Within r²SCAN, F at the Al Σ3 (112)[1-10] symmetric tilt GB (fcc) (most favorable interstitial site, 1 solute per 0.78 nm² of boundary) (remark: this method missed its lab check) is found to have a segregation energy from its most stable form, off the lattice sites beside an empty Al site, in bulk Al (negative if bound) of -0.50 eV.